Calculated properties

Q: What does HSE06 give for indium incorporated on the zinc sublattice (In_Zn) in Zn₄SeS₃ in No. 215 (ordered alloy, elemental reference states for all atomic chemical potentials) (remark: not checked against measurements)?
A: The E_form (E_F at midgap) is 0.78 eV, the equilibrium charge state for a mid-gap Fermi level is 1 e and the E_form at the VBM (q = +1) is -0.74 eV.

Task: estimate the r2SCAN with HSE06 band edges result for iridium incorporated on the cadmium sublattice (Ir_Cd) in zinc-blende cadmium sulfide (chemical potentials referenced to the elemental phases) (remark: not checked against measurements).
Answer: E_form (E_F at midgap) 3.33 eV and equilibrium charge state for a mid-gap Fermi level 1 e

Q: What does r2SCAN+rVV10 with HSE06 band edges give for B on Mg's site in MgZnSe2 in P-4m2 (an ordered alloy, with the pure elements as reservoirs) (remark: not checked against measurements)?
A: The E_form (E_F at midgap) is 3.71 eV and the equilibrium charge state for a mid-gap Fermi level is 1 e.

Task: estimate the rev-vdW-DF2 with HSE06 band edges result for cobalt incorporated on the aluminum sublattice (Co_Al) in Al₇BN₈ in No. 8 (at the 4b lattice site of an ordered alloy, with 4 nitrogen neighbours averaging 1.90 Å from the site, atoms exchanged with the pure elemental phases) (remark: not checked against measurements).
Answer: E_form (E_F at midgap) 4.68 eV and equilibrium charge state for a mid-gap Fermi level -1 e

Task: estimate the rev-vdW-DF2 with HSE06 band edges result for Br on As's site in Al8SbAs7 in F-43m (an ordered alloy, on the 24g site with 4 Al neighbours at a mean 2.47 Å, with the pure elements as reservoirs) (remark: not checked against measurements).
Answer: E_form (E_F at midgap) 1.19 eV and equilibrium charge state for a mid-gap Fermi level 2 e

Q: What does rev-vdW-DF2 with HSE06 band edges give for a palladium interstitial (Pdᵢ) in bixbyite scandium oxide (chemical potentials referenced to the elemental phases) (remark: a lower state may be missing; not checked against measurements)?
A: The E_form (E_F at midgap) is 4.47 eV and the equilibrium charge state for a mid-gap Fermi level is 0.00 e.

Q: What does r2SCAN with HSE06 band edges give for a zinc interstitial (Znᵢ) in zircon (ZrSiO₄) (chemical potentials referenced to the elemental phases) (remark: a lower state may be missing; not checked against measurements)?
A: The E_form (E_F at midgap) is 2.26 eV and the equilibrium charge state for a mid-gap Fermi level is 2 e.

Task: estimate the r2SCAN with HSE06 band edges result for antimony incorporated on the aluminum sublattice (Sb_Al) in GaAl₃P₄ in No. 215 (ordered alloy, elemental reference states for all atomic chemical potentials) (remark: not checked against measurements).
Answer: E_form (E_F at midgap) 3.08 eV and equilibrium charge state for a mid-gap Fermi level 2 e

Task: estimate the r2SCAN+rVV10 with HSE06 band edges result for interstitial Si in zinc-blende CdTe in F-43m (in the growth that favours it most, with chemical potentials relative to the elements of 0 eV for Si) (remark: a lower state may be missing; not checked against measurements).
Answer: E_form (E_F at midgap) 2.79 eV

Task: estimate the rev-vdW-DF2 with HSE06 band edges result for bromine incorporated on the nitrogen sublattice (Br_N) in ScAl₇N₈ in No. 8 (ordered alloy, Wyckoff position 2a, coordinated by 4 Al at an average distance of 1.94 Å, chemical potentials referenced to the elemental phases) (remark: not converged with the cell's size; not checked against measurements).
Answer: E_form (E_F at midgap) 3.76 eV and equilibrium charge state for a mid-gap Fermi level 2 e

Task: estimate the HSE06 result for interstitial Cr in wurtzite BeO in P63mc (with the pure elements as reservoirs) (remark: a lower state may be missing; a hybrid suits this metal reservoir poorly; not checked against measurements).
Answer: E_form (E_F at midgap) 9.14 eV, equilibrium charge state for a mid-gap Fermi level 2 e, E_form at the VBM (q = +3) -4.19 eV, E_form at the VBM (q = +2) -0.42 eV, E_form at the VBM (q = +1) 4.73 eV and E_form at the VBM (q = -3) 35.43 eV

Q: What does rev-vdW-DF2 with HSE06 band edges give for bromine incorporated on the selenium sublattice (Br_Se) in Ge₄SeS₃ in No. 2 (ordered alloy, elemental reference states for all atomic chemical potentials) (remark: not checked against measurements)?
A: The E_form (E_F at midgap) is 0.30 eV and the equilibrium charge state for a mid-gap Fermi level is 1 e.

Task: estimate the HSE06 result for a potassium interstitial (Kᵢ) in dysprosium oxide (Dy₂O₃) in No. 206 (chemical potentials referenced to the elemental phases) (remark: a lower state may be missing; the guest's 4f shell is frozen; not checked against measurements).
Answer: E_form (E_F at midgap) 2.78 eV, equilibrium charge state for a mid-gap Fermi level 1 e, E_form at the VBM (q = +1) 0.04 eV and E_form at the VBM (q = 0) 4.76 eV